When ordered InP0.6As0.4 (C2) is calculated with AM05, the ΔH_f is -0.21 eV/atom.
When HgPb3Se2Te2 (R-3m) is calculated with rev-vdW-DF2, the ΔH_f is -0.39 eV/atom.
We ran rev-vdW-DF2 on Au3W2Nb (P4/mmm) (remark: doubtful: it includes the strain energy of another functional's geometry) and found that its ΔH_f is 0.22 eV/atom.
When Al2Rh3Nb (P4/mmm) is calculated with DFT-HSE06, the ΔH_f is -1.13 eV/atom.
When ZnSr3N2O (P4/mmm) is calculated with DFT (LDA), the ΔH_f is -1.65 eV/atom.
We ran DFT-HSE06 on Al5GaP5As (Cm) and found that its ΔH_f is -0.68 eV/atom.
When Re2SrBa2O8 (R-3m) is calculated with DFT-HSE06 (remark: not the ground state), the ΔH_f is -2.12 eV/atom.
When SrPbO2 (Pmc21) is calculated with rVV10, the ΔH_f is -2.10 eV/atom.